{"compound": "CdTe", "space_group": "#59", "method": "r2SCAN+rVV10", "average electron effective mass [m_e]": 0.14, "expt.": "CdTe (zincblende, F-43m): electron mass = 0.11 m_e (300 K)"}
{"compound": "BaPt2Se3", "space_group": "P41212", "method": "r2SCAN+rVV10", "average electron effective mass [m_e]": 0.87}
{"compound": "Cs2Cu2MgBr6", "space_group": "#12", "method": "r2SCAN+rVV10", "average electron effective mass [m_e]": 0.29}
{"compound": "CeAcBeN3", "space_group": "#11", "method": "r²SCAN", "average electron effective mass [m_e]": 0.94}